First-principles data

We ran r2SCAN meta-GGA on P21/c Hf0.5Zr0.5O2 with 18.8% of the cations replaced by Cr, charge-balanced by O vacancies at 4.69% site concentration (zero pressure, one Hf13Zr13Cr6O61 SQS) and found that its mean strain-clamped static permittivity, electronic plus ionic is 18.3, its lowest eigenvalue of the clamped static dielectric tensor is 16.3, its intermediate principal value of the clamped static dielectric tensor is 19.1 and its largest eigenvalue of the static dielectric tensor at fixed strain is 19.6.

When rutile TiO2 with 1 Zr for Ti in 16 formula units (stress-free, space group Fmmm, the ideal rutile cell's axes a ≤ b, single domain at 0 K and fixed strain) is calculated with r²SCAN+rVV10 with PBEsol's Born charges and ε∞ (remark: this method missed its lab check; a very soft mode makes the permittivity uncertain along one axis; functionals disagree over twofold along one direction; functionals disagree on whether it's polar; its symmetry isn't settled; undoped rutile TiO2 comes out much too soft), the average static dielectric constant is 2030, the total (electronic + ionic) dielectric constant along a is 1760, the static εr along b is 1760 and the static dielectric constant along c is 2580.

We ran DFT-LDA on monoclinic (P21/c) Hf0.5Zr0.5O2 with Al on 6.25% of the cation sites, Ge on 3.12% of the cation sites and compensating vacancies on 1.56% of the O sites (stress-free, one quasi-random Zr15Hf14Al2GeO63 cell) and found that its mean strain-clamped static permittivity, electronic plus ionic is 18.2, its lowest eigenvalue of the clamped static dielectric tensor is 15.8, its intermediate principal value of the clamped static dielectric tensor is 18.5 and its largest eigenvalue of the static dielectric tensor at fixed strain is 20.2.

When Hf0.5Zr0.5O2:Ni (Pca2₁, 6.25% cation-site substitution, 3.12% of O sites vacant for charge balance) (zero pressure, one Hf15Zr15Ni2O62 SQS) is calculated with DFT-LDA (remark: the gap is narrow, which makes responses unsure), the mean strain-clamped static permittivity, electronic plus ionic is 23.0, the εaa(0) at fixed strain, a being the long axis is 19.9, the constant-strain static dielectric constant, b-axis component is 23.9 and the ε33^S (static, polar axis c) is 25.2.

When rutile TiO2 with 4 Al for Ti and 2 O vacancies in 8 formula units (lowest arrangement found, stress-free, space group P1, the ideal rutile cell's axes a ≤ b, single domain at 0 K and fixed strain) is calculated with DFT-LDA (remark: the same calculation in r2SCAN+rVV10 missed its lab check; the rutile cell is probably only metastable; undoped rutile TiO2 comes out much too soft), the average static dielectric constant is 23.5, the total (electronic + ionic) dielectric constant along a is 25.2, the static εr along b is 26.4 and the static dielectric constant along c is 18.8.

We ran r²SCAN+rVV10 with PBEsol's Born charges and ε∞ on rutile-phase TiO2 with 1 substitutional Hf on the Ti sublattice per 8-formula-unit supercell ((101) film commensurately strained to RuO2, P-1 symmetry, axes in the ideal rutile setting, single-domain response at constant strain and 0 K) (remark: this method missed its lab check; a very soft mode makes the permittivity uncertain normal to the film; for one orientation of the dopants; undoped rutile TiO2 comes out much too soft) and found that its average static dielectric constant is 235, its static out-of-plane permittivity is 392, its total (electronic + ionic) dielectric constant along a is 260, its static εr along b is 164 and its static dielectric constant along c is 281.

We ran r²SCAN+rVV10 with PBEsol's Born charges and ε∞ on rutile TiO2 ((101) film strained 50% of the way to the lattice of WO2, space group P1, the ideal rutile cell's axes, single domain at 0 K and fixed strain) (remark: this method missed its lab check; its symmetry isn't settled; undoped rutile TiO2 comes out much too soft) and found that its average static dielectric constant is 220, its static out-of-plane permittivity is 214, its total (electronic + ionic) dielectric constant along a is 150, its static εr along b is 177 and its static dielectric constant along c is 333.

When anatase TiO2 co-doped with 1 Ta on Ti and 1 N on O sites per 8 formula units (minimum-energy arrangement among those tried, cell and ions relaxed to zero stress, Cm, a ≤ b along the undistorted anatase axes, single-domain state, fixed cell, 0 K) is calculated with r²SCAN+rVV10 with PBEsol's Born charges and ε∞ (remark: this method missed its lab check), the average static dielectric constant is 49.5, the total (electronic + ionic) dielectric constant along a is 55.5, the static εr along b is 66.3 and the static dielectric constant along c is 26.6.

We ran DFT (PBEsol) on m-HfO2 (P21/c) (coherent with the (001) plane of the polar phase at +1% biaxial strain, in its own most stable orientation) (remark: not checked against measurements) and found that its mean strain-clamped static permittivity, electronic plus ionic is 18.9, its static permittivity normal to the film at fixed strain, with its long axis along the film's normal and its twofold axis in the film's plane is 15.5, its ⟨ε∞⟩ is 4.98, its lowest eigenvalue of the clamped static dielectric tensor is 15.3, its intermediate principal value of the clamped static dielectric tensor is 20.3 and its largest eigenvalue of the static dielectric tensor at fixed strain is 21.2.

We ran DFT (PBEsol) on monoclinic (P21/c) Hf0.5Zr0.5O2 with Be on 6.25% of the cation sites and compensating vacancies on 3.12% of the O sites (stress-free, one quasi-random Hf15Zr15Be2O62 cell) and found that its mean strain-clamped static permittivity, electronic plus ionic is 17.9, its lowest eigenvalue of the clamped static dielectric tensor is 15.4, its intermediate principal value of the clamped static dielectric tensor is 18.5 and its largest eigenvalue of the static dielectric tensor at fixed strain is 19.9.

When titanium-doped ZrO2, monoclinic P21/c polymorph, 12.5% cation-site doping (epitaxially strained to the (111) plane of the polar phase at 0% biaxial strain, in its own lowest-energy orientation, single Zr28Ti4O64 SQS) is calculated with DFT-LDA (remark: not checked against measurements; the monoclinic phase is strongly distorted), the mean strain-clamped static permittivity, electronic plus ionic is 29.5, the static relative permittivity perpendicular to the film, strain fixed, long axis ~55° and twofold axis ~55° from the normal, normal in its acute angle is 27.3, the ⟨ε∞⟩ is 5.51, the lowest eigenvalue of the clamped static dielectric tensor is 18.8, the intermediate principal value of the clamped static dielectric tensor is 29.7 and the largest eigenvalue of the static dielectric tensor at fixed strain is 40.2.

We ran HSE06 hybrid DFT on Hf0.5Zr0.5O2 with the monoclinic P21/c structure and dual cation substitution by Al (6.25%) and W (3.12%) (zero pressure, one Zr15Hf14Al2WO64 SQS) and found that its mean strain-clamped static permittivity, electronic plus ionic is 18.7, its lowest eigenvalue of the clamped static dielectric tensor is 15.7, its intermediate principal value of the clamped static dielectric tensor is 19.2 and its largest eigenvalue of the static dielectric tensor at fixed strain is 21.2.

We ran r²SCAN+rVV10 on Hf0.5Zr0.5O2:Sc (Pca2₁, 12.5% cation-site substitution, 3.12% of O sites vacant for charge balance) ((001) epitaxial film, 0% biaxial strain, alloy modeled by one Hf14Zr14Sc4O62 SQS) (remark: not checked against measurements) and found that its mean strain-clamped static permittivity, electronic plus ionic is 27.3, its static dielectric constant normal to the film at fixed strain is 37.3, its ⟨ε∞⟩ is 4.80, its εaa(0) at fixed strain, a being the long axis is 20.1, its constant-strain static dielectric constant, b-axis component is 24.7 and its ε33^S (static, polar axis c) is 37.3.

When polar orthorhombic (Pca21) HfO2 with Gd on 6.25% of the cation sites and Nb on 6.25% of the cation sites (stress-free, one quasi-random Hf28Gd2Nb2O64 cell) is calculated with r²SCAN+rVV10, the mean strain-clamped static permittivity, electronic plus ionic is 22.4, the εaa(0) at fixed strain, a being the long axis is 19.8, the constant-strain static dielectric constant, b-axis component is 24.5 and the ε33^S (static, polar axis c) is 22.8.

We ran HSE06 hybrid DFT on t-phase HfO2 (space group P42/nmc) with 3.12 cation% Ce (zero pressure, one Hf31CeO64 SQS) (remark: the same calculation in r2SCAN+rVV10 missed its lab check; functionals disagree widely) and found that its mean strain-clamped static permittivity, electronic plus ionic is 80.7, its lowest eigenvalue of the clamped static dielectric tensor is 17.7, its intermediate principal value of the clamped static dielectric tensor is 112.2 and its largest eigenvalue of the static dielectric tensor at fixed strain is 112.2.

We ran DFT (PBEsol) on Ce-alloyed polar Pca2₁ ZrO2 with Ce on 6.25% of cation sites ((001) epitaxial film, +1% biaxial strain, alloy modeled by one Zr30Ce2O64 SQS) (remark: not checked against measurements) and found that its mean strain-clamped static permittivity, electronic plus ionic is 29.0, its static dielectric constant normal to the film at fixed strain is 30.5, its ⟨ε∞⟩ is 5.68, its εaa(0) at fixed strain, a being the long axis is 24.4, its constant-strain static dielectric constant, b-axis component is 32.1 and its ε33^S (static, polar axis c) is 30.5.

We ran r2SCAN meta-GGA on titanium-doped Hf0.5Zr0.5O2, monoclinic P21/c polymorph, 6.25% cation-site doping (zero pressure, one Hf15Zr15Ti2O64 SQS) and found that its mean strain-clamped static permittivity, electronic plus ionic is 20.1, its lowest eigenvalue of the clamped static dielectric tensor is 16.2, its intermediate principal value of the clamped static dielectric tensor is 20.9 and its largest eigenvalue of the static dielectric tensor at fixed strain is 23.3.

We ran r2SCAN meta-GGA on monoclinic (P21/c) ZrO2 with N on 3.12% of the anion sites and compensating vacancies on 1.56% of the O sites (clamped to the polar phase's (111) plane at -2% biaxial strain, in its own lowest orientation, Zr32O61N2 cell) (remark: not checked against measurements; the monoclinic phase is strongly distorted) and found that its mean strain-clamped static permittivity, electronic plus ionic is 23.0, its static relative permittivity perpendicular to the film, strain fixed, long axis ~55° and twofold axis ~55° from the normal, normal in its acute angle is 23.2, its ⟨ε∞⟩ is 4.95, its lowest eigenvalue of the clamped static dielectric tensor is 17.5, its intermediate principal value of the clamped static dielectric tensor is 23.2 and its largest eigenvalue of the static dielectric tensor at fixed strain is 28.1.

We ran DFT (PBEsol) on polar orthorhombic (Pca21) ZrO2 with La on 3.12% of the cation sites and Cl on 1.56% of the anion sites (zero pressure, one Zr31LaO63Cl SQS) and found that its mean strain-clamped static permittivity, electronic plus ionic is 27.0, its εaa(0) at fixed strain, a being the long axis is 23.2, its constant-strain static dielectric constant, b-axis component is 29.8 and its ε33^S (static, polar axis c) is 28.1.

When Hf0.75Zr0.25O2:Sc (Pca2₁, 6.25% cation-site substitution, 1.56% of O sites vacant for charge balance) (zero pressure, one Hf23Zr7Sc2O63 SQS) is calculated with DFT-LDA, the mean strain-clamped static permittivity, electronic plus ionic is 21.7, the εaa(0) at fixed strain, a being the long axis is 19.3, the constant-strain static dielectric constant, b-axis component is 23.4 and the ε33^S (static, polar axis c) is 22.5.

We ran DFT (PBEsol) on tetragonal ZrO2:La,Nb (P42/nmc, 12.5% La and 12.5% Nb relative to all cations) (zero pressure, one Zr24La4Nb4O64 SQS) (remark: the same calculation in r2SCAN+rVV10 missed its lab check; the tetragonal cell is distorted, and is tetragonal only on average) and found that its mean strain-clamped static permittivity, electronic plus ionic is 38.9, its lowest eigenvalue of the clamped static dielectric tensor is 26.6, its intermediate principal value of the clamped static dielectric tensor is 44.0 and its largest eigenvalue of the static dielectric tensor at fixed strain is 46.1.

When rutile TiO2 ((110) film strained 50% of the way to the lattice of RuO2, space group Cmm2, the ideal rutile cell's axes a ≤ b, single domain at 0 K and fixed strain) is calculated with DFT-LDA (remark: the same calculation in r2SCAN+rVV10 missed its lab check; functionals disagree on how polar it is; the cell is polar, so this may be a frozen ferroelectric's response; undoped rutile TiO2 comes out much too soft), the average static dielectric constant is 610, the static out-of-plane permittivity is 384, the total (electronic + ionic) dielectric constant along a is 298, the static εr along b is 298 and the static dielectric constant along c is 1230.

We ran r²SCAN+rVV10 on scandium-doped tetragonal HfO2 (space group P42/nmc) with Sc on 6.25% of its cation sites and compensating vacancies on 1.56% of its O sites (epitaxially strained to the (001) plane of the polar phase at 0% biaxial strain, in its own lowest-energy orientation, single Hf30Sc2O63 SQS) (remark: this method missed its lab check; the tetragonal cell is distorted, and is tetragonal only on average) and found that its mean strain-clamped static permittivity, electronic plus ionic is 28.1, its static ε^S33 in the film frame, with the fourfold axis in the film plane is 32.7, its lowest eigenvalue of the clamped static dielectric tensor is 18.9, its intermediate principal value of the clamped static dielectric tensor is 32.1 and its largest eigenvalue of the static dielectric tensor at fixed strain is 33.2.

We ran HSE06 hybrid DFT on tetragonal ZrO2:Al,V (P42/nmc, 9.38% Al and 9.38% V relative to all cations) (zero pressure, one Zr26Al3V3O64 SQS) (remark: the same calculation in r2SCAN+rVV10 missed its lab check; the tetragonal cell is distorted, and is tetragonal only on average; the cell is held, and may deform if free; linear only in small fields) and found that its mean strain-clamped static permittivity, electronic plus ionic is 32.2, its lowest eigenvalue of the clamped static dielectric tensor is 19.8, its intermediate principal value of the clamped static dielectric tensor is 35.9 and its largest eigenvalue of the static dielectric tensor at fixed strain is 41.0.

We ran DFT-LDA on tetragonal Hf0.5Zr0.5O2:La,Ta (P42/nmc, 6.25% La and 6.25% Ta relative to all cations) (zero pressure, one Hf14Zr14La2Ta2O64 SQS) (remark: the same calculation in r2SCAN+rVV10 missed its lab check) and found that its mean strain-clamped static permittivity, electronic plus ionic is 51.9, its lowest eigenvalue of the clamped static dielectric tensor is 23.8, its intermediate principal value of the clamped static dielectric tensor is 58.3 and its largest eigenvalue of the static dielectric tensor at fixed strain is 73.6.

We ran r²SCAN+rVV10 on tetragonal (P42/nmc) HfO2 with Al on 6.25% of the cation sites and compensating vacancies on 1.56% of the O sites (clamped to the polar phase's (001) plane at -3% biaxial strain, in its own lowest orientation, one quasi-random Hf30Al2O63 cell) (remark: this method missed its lab check; the tetragonal cell is distorted, and is tetragonal only on average) and found that its mean strain-clamped static permittivity, electronic plus ionic is 25.7, its static ε33^S/ε0 (axis 3 along both the film normal and the fourfold axis) is 19.9, its lowest eigenvalue of the clamped static dielectric tensor is 19.2, its intermediate principal value of the clamped static dielectric tensor is 28.2 and its largest eigenvalue of the static dielectric tensor at fixed strain is 29.7.

When polar orthorhombic (Pca21) ZrO2 with Gd on 12.5% of the cation sites and compensating vacancies on 3.12% of the O sites (stress-free, one quasi-random Zr28Gd4O62 cell) is calculated with r2SCAN meta-GGA (remark: a more distorted form of the stress-free polar phase is lower), the mean strain-clamped static permittivity, electronic plus ionic is 26.9, the εaa(0) at fixed strain, a being the long axis is 21.4, the constant-strain static dielectric constant, b-axis component is 27.0 and the ε33^S (static, polar axis c) is 32.4.

We ran r²SCAN+rVV10 on HfO2:Pb (Pca2₁, 9.38% cation-site substitution, 4.69% of O sites vacant for charge balance) (zero pressure, one Hf29Pb3O61 SQS) and found that its mean strain-clamped static permittivity, electronic plus ionic is 23.1, its εaa(0) at fixed strain, a being the long axis is 20.9, its constant-strain static dielectric constant, b-axis component is 22.6 and its ε33^S (static, polar axis c) is 25.9.

We ran DFT-LDA on tetragonal (P42/nmc) HfO2 with Gd on 6.25% of the cation sites and compensating vacancies on 1.56% of the O sites (clamped to the polar phase's (111) plane at +3% biaxial strain, in its own lowest orientation, one quasi-random Hf30Gd2O63 cell) (remark: the same calculation in r2SCAN+rVV10 missed its lab check; the tetragonal cell is distorted, and is tetragonal only on average) and found that its mean strain-clamped static permittivity, electronic plus ionic is 26.5, its zero-frequency out-of-plane permittivity, strain-clamped, with the fourfold axis roughly 55° from the film normal is 22.2, its lowest eigenvalue of the clamped static dielectric tensor is 20.0, its intermediate principal value of the clamped static dielectric tensor is 26.4 and its largest eigenvalue of the static dielectric tensor at fixed strain is 33.0.

When vacancy-compensated P42/nmc HfO2 with 6.25 cation% Sr and 3.12% of the O sites empty (dopants filling adjacent cation layers in sequence, layer normal along c of the polar phase) (variable-cell relaxation to zero stress, Hf30Sr2O62 supercell) is calculated with r²SCAN+rVV10 (remark: this method missed its lab check; the tetragonal cell is distorted, and is tetragonal only on average), the mean strain-clamped static permittivity, electronic plus ionic is 29.1, the lowest eigenvalue of the clamped static dielectric tensor is 25.4, the intermediate principal value of the clamped static dielectric tensor is 28.6 and the largest eigenvalue of the static dielectric tensor at fixed strain is 33.2.

We ran HSE06 hybrid DFT on ZrO2:Pb (Pca2₁, 9.38% cation-site substitution, 4.69% of O sites vacant for charge balance) (zero pressure, one Zr29Pb3O61 SQS) and found that its mean strain-clamped static permittivity, electronic plus ionic is 28.9, its εaa(0) at fixed strain, a being the long axis is 23.6, its constant-strain static dielectric constant, b-axis component is 27.4 and its ε33^S (static, polar axis c) is 35.7.

When Al-doped polar orthorhombic (Pca2_1) ZrO2 with Al on 6.25% of cation sites, compensating vacancies on 1.56% and uncompensated vacancies on 1.56% of the O sites (zero pressure, one Zr30Al2O62 SQS) is calculated with HSE06 hybrid DFT (remark: not checked against measurements), the mean strain-clamped static permittivity, electronic plus ionic is 25.9, the ⟨ε∞⟩ is 4.76, the εaa(0) at fixed strain, a being the long axis is 20.9, the constant-strain static dielectric constant, b-axis component is 27.0 and the ε33^S (static, polar axis c) is 29.9.